Computed values

formula & space group & system & method & result \\
\hline
Cu$_4$PdSb & F-43m, No. 216 & P = 12 GPa & DFT-HSE06 & average DOS within approximately ±0.2 eV of the Fermi level 0.326 states/eV per atom \\
GaAlN2 & Pmmn & -1% biaxial strain in the (100) plane & DFT-r2SCAN & E(ε) − E(0) 3.840 meV per atom; average in-plane stress (tensile positive) -6.708 GPa \\